Calculated properties

Mg3CdTe4 (space group P-4m2)
functional: DFT (PBEsol)
V/N: 34 Å3/atom